HSEsol predicts that Ni2CoMo2Si4 in No. 164 has an electronic density of states near the Fermi level (within about 0.2 eV) of 0.424 states/eV per atom. GGA-PBEsol gives AlNiRuMn in No. 216 an E_f of -0.32 eV atom⁻¹. r²SCAN+rVV10 predicts that a neutral F interstitial in CoPbO6At in P312 (27-atom cell, from the pure elements) has a ΔEf of -0.72 eV. PET-MAD-S 1.6 (machine-learned potential) gives the (110) surface of TaNb2W8 in C2/m (9.3 Å film) a surface formation energy of 3.68 J/m^2. r²SCAN+D3(BJ) gives a Cd-on-Zn substitution (Cd_{Zn}) (site 1 of 2) in In2Zn2S5 in No. 160 (substituted fraction x = 1/8) a calculated largest Eg near the Fermi energy of 0.423 eV and a calculated highest occupied to lowest unoccupied eigenvalue gap of 0.423 eV. In experiments on undoped In2Zn2S5 (IIIa, R3m), the band gap is 2.62 eV (300 K, direct, E perpendicular to c, reflection). GGA-PBEsol gives a neutral missing C atom (v_{C}) in Si5C in No. 10 (48-atom simulation cell, Si-rich chemical potentials) a ΔEf of 2.26 eV. DFT-LDA gives CdCs2GeS2O2 in No. 5 (remark: doubtful: it includes the strain energy of another functional's geometry) an E_f of -1.33 eV atom⁻¹. HSE predicts that neutral antisite Ta on the Nb sublattice (Ta_{Nb}) (site 3 of 3) in Nb3TaO10 in No. 1 (28-atom supercell) has an average outward breathing displacement of the defect's nearest neighbours of -0.001 Å and a largest host-atom relaxation distance of 0.022 Å. PET-OMAD-S (machine-learned potential) gives MoTi2Mg in No. 123 a wavenumber of the lowest-lying optical phonon at the Brillouin zone centre (negative if imaginary) of 137.0 cm^-1. GGA-PBEsol predicts that a thin (001)-oriented layer of Sn2Lu (approx. thickness 8 Å, Y instead of the outermost Lu) has a calculated E_gap of 0.00 eV. HSE gives a neutral missing Sn atom (v_{Sn}) (next to 12 Cu and 4 Sn) in Sn3Cu8Sc in No. 156 (36-atom supercell) an electronic density of states near the Fermi level (within about 0.4 eV) of 0.278 states/eV per atom. r²SCAN gives an Ir-on-Ag substitution (Ir_{Ag}) in Ag2O3 in No. 43 (substituted fraction x = 1/12) a calculated highest occupied to lowest unoccupied eigenvalue gap of 0.199 eV. HSE predicts that a Li-on-Cu substitution (Li_{Cu}) (5-fold site) in Sn4InCu3Sr2 in No. 115 (substituted fraction x = 1/12) has an electronic density of states near the Fermi level (within about 0.4 eV) of 0.274 states/eV per atom. HSEsol gives InY2N (0 0 1) in No. 63 (t_film = 9.6 Å) (remark: doubtful: it includes the strain energy of another functional's geometry) a surface formation energy of 1.08 J/m^2. r²SCAN+D3(BJ)-ATM predicts that a 2D form of GeGaSbSe (remark: doubtful) has a conduction band minimum below the vacuum level of 4.03 eV. SevenNet-0 (machine-learned potential) gives Cr substituting for Si in A15 Mo3Si in Pm-3n (1 in 8) a ΔE_sub of 1.77 eV. GGA-PBEsol gives Nb (10-10) in No. 194 (t_film = 9.4 Å) a surface formation energy of 2.32 J/m^2. In the lab, Nb (Im-3m) shows a mean surface energy of 2.1 J/m² (high temperature, printed temperature unit doubtful). SOGGA gives a neutral missing Li atom (v_{Li}) (6-fold site) in Li3K2I5 in No. 12 (30-atom supercell, referenced to the pure elements) (remark: doubtful: it includes the strain energy of another functional's geometry) a ΔEf of 3.42 eV. GGA-PBEsol gives Ga2In2AsSb3 in No. 156 a mean atomic volume of 30.1 A^3/atom. HSE gives a neutral missing O atom (v_{O}) in InSb2O4Br in No. 123 (32-atom supercell, referenced to the pure elements) (remark: doubtful: it includes the strain energy of another functional's geometry) a ΔEf of 4.25 eV. r²SCAN predicts that SnNaF2Cl (0 0 1) in No. 11 (t_film = 7.7 Å) has a conduction band minimum below the vacuum level of 2.26 eV. GGA-PBEsol predicts that a substitutional In dopant (In_{Ni}) in face-centered cubic Ni (substituted fraction x = 1/27) has an electronic density of states near the Fermi level (within about 0.4 eV) of 1.495 states/eV per atom, a spin polarization P close to the Fermi level of -62.15 %, a total magnetization of the cell of 15.13 μB and a highest spin moment of any atom of 0.677 μB. DFT-LDA predicts that a sheet of Te2Se in R3m (1 layer) (remark: doubtful) has a conduction band minimum below the vacuum level of 5.08 eV. r²SCAN+D3(BJ)-ATM predicts that an Al-on-Zn substitution (Al_{Zn}) in Nb2TiZnO8 in No. 3 (substituted fraction x = 1/4) has a total magnetization of the cell of 1 μB and a highest spin moment of any atom of 0.157 μB. r²SCAN-L predicts that a neutral missing Ti atom (v_{Ti}) (site 1 of 2) in Ti2ZrHfSi8 in No. 25 (48-atom supercell) has an electronic density of states near the Fermi level (within about 0.4 eV) of 0.252 states/eV per atom. r²SCAN+rVV10 gives a neutral Cr vacancy in Hf2Cr3Mn in R-3m (24-atom cell, from the pure elements) a ΔEf of 3.39 eV. HSE06@PBE gives the (001) surface of Ba2HfO4 in I4/mmm (6.7 Å film) (remark: doubtful: the cell, or its vacuum, may be too small for this result) a conduction band minimum below the vacuum level of 0.93 eV. GGA-PBEsol predicts that InFe2Ti (1 1 0) in No. 123 (t_film = 4.2 Å) (remark: doubtful) has a net spin moment of 0.66 μB per atom. r²SCAN+SOC predicts that PbAgLa in No. 186 has an electronic density of states near the Fermi level (within about 0.2 eV) of 0.176 states/eV per atom. PBEsol+SOC predicts that PtFe (1 0 0) in No. 12 (t_film = 4.3 Å) has a calculated E_gap of 0.00 eV. As measured, bulk PtFe (P4/mmm) has a band gap of 0 eV (metallic, no gap). r²SCAN gives orthorhombic inverse perovskite Sr3SiO (1 0 0) (t_film = 14.1 Å) a conduction band minimum below the vacuum level of 1.57 eV. BEEF-vdW gives FeB4 in Pnnm an electronic density of states near the Fermi level (within about 0.4 eV) of 0.372 states/eV per atom.